First-principles data

Ga7BN8 (space group No. 8), p-type transport by HSE06 with spin–orbit coupling -> Seebeck coefficient S at T = 300 K and doping concentration 1e+18 cm⁻³ 615 μV/K, Seebeck coefficient S at T = 300 K and doping concentration 1e+19 cm⁻³ 417 μV/K, Seebeck coefficient S at T = 300 K and doping concentration 1e+20 cm⁻³ 226 μV/K, Seebeck coefficient S at T = 300 K and doping concentration 1e+21 cm⁻³ 84 μV/K
Sn2IF3 (space group Cmcm), electrons by r2SCAN with spin–orbit coupling -> Seebeck coefficient S at T = 300 K and doping concentration 1e+18 cm⁻³ -573 μV/K, Seebeck coefficient S at T = 300 K and doping concentration 1e+19 cm⁻³ -376 μV/K, Seebeck coefficient S at T = 300 K and doping concentration 1e+20 cm⁻³ -191 μV/K, Seebeck coefficient S at T = 300 K and doping concentration 1e+21 cm⁻³ -66 μV/K
SrMg2Ga2N4 (space group Cm), electrons by r2SCAN with spin–orbit coupling -> Seebeck coefficient S at T = 300 K and doping concentration 1e+18 cm⁻³ -303 μV/K, Seebeck coefficient S at T = 300 K and doping concentration 1e+19 cm⁻³ -128 μV/K, Seebeck coefficient S at T = 300 K and doping concentration 1e+20 cm⁻³ -34 μV/K
Na2Al(OH)4Cl (space group No. 129), p-type transport by HSE06 with spin–orbit coupling -> Seebeck coefficient S at T = 300 K and doping concentration 1e+18 cm⁻³ 696 μV/K, Seebeck coefficient S at T = 300 K and doping concentration 1e+19 cm⁻³ 498 μV/K, Seebeck coefficient S at T = 300 K and doping concentration 1e+20 cm⁻³ 301 μV/K, Seebeck coefficient S at T = 300 K and doping concentration 1e+21 cm⁻³ 119 μV/K
Cu2CdSiTe2S2 (space group No. 5), p-type transport by r2SCAN with spin–orbit coupling (remark: The undoped crystal's own electrons and holes change the coefficient by 10 μV/K or more up to 10¹⁸ per cm³ at 900 K, and the second set's often at heavier doping and lower temperature too. Those values hang on the gap, and on giving electrons and holes the same relaxation time. r2SCAN usually makes a gap too narrow. HSE06 gives these bands a gap of 1.55 eV) -> Seebeck coefficient S at T = 300 K and doping concentration 1e+18 cm⁻³ 425 μV/K, Seebeck coefficient S at T = 300 K and doping concentration 1e+19 cm⁻³ 238 μV/K, Seebeck coefficient S at T = 300 K and doping concentration 1e+20 cm⁻³ 116 μV/K, Seebeck coefficient S at T = 300 K and doping concentration 1e+21 cm⁻³ 79 μV/K
CdBeS2 (space group No. 26), n-type carriers by r2SCAN with spin–orbit coupling -> Seebeck coefficient S at T = 300 K and doping concentration 1e+18 cm⁻³ -324 μV/K, Seebeck coefficient S at T = 300 K and doping concentration 1e+19 cm⁻³ -144 μV/K, Seebeck coefficient S at T = 300 K and doping concentration 1e+20 cm⁻³ -40 μV/K
CdSiAsP (space group I212121), electrons by r2SCAN with spin–orbit coupling -> Seebeck coefficient S at T = 300 K and doping concentration 1e+18 cm⁻³ -380 μV/K, Seebeck coefficient S at T = 300 K and doping concentration 1e+19 cm⁻³ -206 μV/K, Seebeck coefficient S at T = 300 K and doping concentration 1e+20 cm⁻³ -93 μV/K, Seebeck coefficient S at T = 300 K and doping concentration 1e+21 cm⁻³ -41 μV/K
BaBi2O6 (space group No. 162), n-type carriers by r2SCAN with spin–orbit coupling -> Seebeck coefficient S at T = 300 K and doping concentration 1e+18 cm⁻³ -400 μV/K, Seebeck coefficient S at T = 300 K and doping concentration 1e+19 cm⁻³ -210 μV/K, Seebeck coefficient S at T = 300 K and doping concentration 1e+20 cm⁻³ -69 μV/K
chalcopyrite CuGaS2 (space group I-42d), holes by r2SCAN with spin–orbit coupling -> Seebeck coefficient S at T = 300 K and doping concentration 1e+18 cm⁻³ 519 μV/K, Seebeck coefficient S at T = 300 K and doping concentration 1e+19 cm⁻³ 328 μV/K, Seebeck coefficient S at T = 300 K and doping concentration 1e+20 cm⁻³ 176 μV/K, Seebeck coefficient S at T = 300 K and doping concentration 1e+21 cm⁻³ 81 μV/K
KBe2(BO3)F2 (space group No. 155), p-type transport by r2SCAN with spin–orbit coupling -> Seebeck coefficient S at T = 300 K and doping concentration 1e+18 cm⁻³ 728 μV/K, Seebeck coefficient S at T = 300 K and doping concentration 1e+19 cm⁻³ 529 μV/K, Seebeck coefficient S at T = 300 K and doping concentration 1e+20 cm⁻³ 332 μV/K, Seebeck coefficient S at T = 300 K and doping concentration 1e+21 cm⁻³ 139 μV/K
CaYCuSeS2 (space group No. 63), n-type carriers by r2SCAN with spin–orbit coupling -> Seebeck coefficient S at T = 300 K and doping concentration 1e+18 cm⁻³ -497 μV/K, Seebeck coefficient S at T = 300 K and doping concentration 1e+19 cm⁻³ -301 μV/K, Seebeck coefficient S at T = 300 K and doping concentration 1e+20 cm⁻³ -122 μV/K, Seebeck coefficient S at T = 300 K and doping concentration 1e+21 cm⁻³ -30 μV/K
barite (BaSO4), p-type transport by r2SCAN with spin–orbit coupling (remark: The holes are so heavy that they may hop rather than move in bands, which the calculation assumes) -> Seebeck coefficient S at T = 300 K and doping concentration 1e+18 cm⁻³ 773 μV/K, Seebeck coefficient S at T = 300 K and doping concentration 1e+19 cm⁻³ 575 μV/K, Seebeck coefficient S at T = 300 K and doping concentration 1e+20 cm⁻³ 378 μV/K, Seebeck coefficient S at T = 300 K and doping concentration 1e+21 cm⁻³ 189 μV/K
Cu2ZnSnS4 (space group No. 111), n-type carriers by HSE06 with spin–orbit coupling -> Seebeck coefficient S at T = 300 K and doping concentration 1e+18 cm⁻³ -346 μV/K, Seebeck coefficient S at T = 300 K and doping concentration 1e+19 cm⁻³ -170 μV/K, Seebeck coefficient S at T = 300 K and doping concentration 1e+20 cm⁻³ -56 μV/K
C12H6Li2O4 (space group No. 14), n-type carriers by HSE06 with spin–orbit coupling -> Seebeck coefficient S at T = 300 K and doping concentration 1e+18 cm⁻³ -689 μV/K, Seebeck coefficient S at T = 300 K and doping concentration 1e+19 cm⁻³ -490 μV/K, Seebeck coefficient S at T = 300 K and doping concentration 1e+20 cm⁻³ -293 μV/K, Seebeck coefficient S at T = 300 K and doping concentration 1e+21 cm⁻³ -105 μV/K
Sr2Cu2ZrS5 (space group No. 12), n-type carriers by r2SCAN with spin–orbit coupling (remark: The undoped crystal's own electrons and holes change the coefficient by 10 μV/K or more up to 10¹⁹ per cm³ at 600 K and up to 10²⁰ at 900 K, and the second set's often at heavier doping and lower temperature too. Those values hang on the gap, and on giving electrons and holes the same relaxation time. r2SCAN usually makes a gap too narrow. HSE06 gives these bands a gap of 0.91 eV) -> Seebeck coefficient S at T = 300 K and doping concentration 1e+18 cm⁻³ -450 μV/K, Seebeck coefficient S at T = 300 K and doping concentration 1e+19 cm⁻³ -263 μV/K, Seebeck coefficient S at T = 300 K and doping concentration 1e+20 cm⁻³ -111 μV/K, Seebeck coefficient S at T = 300 K and doping concentration 1e+21 cm⁻³ -35 μV/K
BaNiF6 (space group No. 166), p-type transport by r2SCAN+U with spin–orbit coupling -> Seebeck coefficient S at T = 300 K and doping concentration 1e+18 cm⁻³ 679 μV/K, Seebeck coefficient S at T = 300 K and doping concentration 1e+19 cm⁻³ 481 μV/K, Seebeck coefficient S at T = 300 K and doping concentration 1e+20 cm⁻³ 287 μV/K, Seebeck coefficient S at T = 300 K and doping concentration 1e+21 cm⁻³ 127 μV/K
hexagonal BaZrSe3 (space group No. 194), n-type carriers by HSE06 with spin–orbit coupling -> Seebeck coefficient S at T = 300 K and doping concentration 1e+18 cm⁻³ -14 μV/K, Seebeck coefficient S at T = 300 K and doping concentration 1e+19 cm⁻³ -111 μV/K, Seebeck coefficient S at T = 300 K and doping concentration 1e+20 cm⁻³ -47 μV/K
ZrMoO5 (space group No. 15), n-type carriers by HSE06 with spin–orbit coupling -> Seebeck coefficient S at T = 300 K and doping concentration 1e+18 cm⁻³ -529 μV/K, Seebeck coefficient S at T = 300 K and doping concentration 1e+19 cm⁻³ -333 μV/K, Seebeck coefficient S at T = 300 K and doping concentration 1e+20 cm⁻³ -156 μV/K, Seebeck coefficient S at T = 300 K and doping concentration 1e+21 cm⁻³ -60 μV/K
ZnBeS2 (space group P-4m2), electrons by HSE06 with spin–orbit coupling -> Seebeck coefficient S at T = 300 K and doping concentration 1e+18 cm⁻³ -472 μV/K, Seebeck coefficient S at T = 300 K and doping concentration 1e+19 cm⁻³ -280 μV/K, Seebeck coefficient S at T = 300 K and doping concentration 1e+20 cm⁻³ -123 μV/K, Seebeck coefficient S at T = 300 K and doping concentration 1e+21 cm⁻³ -33 μV/K
Li2CaSiO4 (space group No. 121), p-type transport by HSE06 with spin–orbit coupling -> Seebeck coefficient S at T = 300 K and doping concentration 1e+18 cm⁻³ 622 μV/K, Seebeck coefficient S at T = 300 K and doping concentration 1e+19 cm⁻³ 425 μV/K, Seebeck coefficient S at T = 300 K and doping concentration 1e+20 cm⁻³ 238 μV/K, Seebeck coefficient S at T = 300 K and doping concentration 1e+21 cm⁻³ 121 μV/K
BaZnF4 (space group No. 36), p-type transport by r2SCAN with spin–orbit coupling -> Seebeck coefficient S at T = 300 K and doping concentration 1e+18 cm⁻³ 822 μV/K, Seebeck coefficient S at T = 300 K and doping concentration 1e+19 cm⁻³ 624 μV/K, Seebeck coefficient S at T = 300 K and doping concentration 1e+20 cm⁻³ 426 μV/K, Seebeck coefficient S at T = 300 K and doping concentration 1e+21 cm⁻³ 227 μV/K
MoO2Cl2·H2O (space group Pmn21), electrons by HSE06 with spin–orbit coupling -> Seebeck coefficient S at T = 300 K and doping concentration 1e+18 cm⁻³ -744 μV/K, Seebeck coefficient S at T = 300 K and doping concentration 1e+19 cm⁻³ -546 μV/K, Seebeck coefficient S at T = 300 K and doping concentration 1e+20 cm⁻³ -347 μV/K, Seebeck coefficient S at T = 300 K and doping concentration 1e+21 cm⁻³ -145 μV/K
Ba2(C3O3N3)(OCN) (space group No. 2), n-type carriers by r2SCAN with spin–orbit coupling -> Seebeck coefficient S at T = 300 K and doping concentration 1e+18 cm⁻³ -618 μV/K, Seebeck coefficient S at T = 300 K and doping concentration 1e+19 cm⁻³ -420 μV/K, Seebeck coefficient S at T = 300 K and doping concentration 1e+20 cm⁻³ -227 μV/K, Seebeck coefficient S at T = 300 K and doping concentration 1e+21 cm⁻³ -58 μV/K
YCu2ScO2Se2 (space group P4mm), electrons by HSE06 with spin–orbit coupling -> Seebeck coefficient S at T = 300 K and doping concentration 1e+18 cm⁻³ -560 μV/K, Seebeck coefficient S at T = 300 K and doping concentration 1e+19 cm⁻³ -362 μV/K, Seebeck coefficient S at T = 300 K and doping concentration 1e+20 cm⁻³ -170 μV/K, Seebeck coefficient S at T = 300 K and doping concentration 1e+21 cm⁻³ -42 μV/K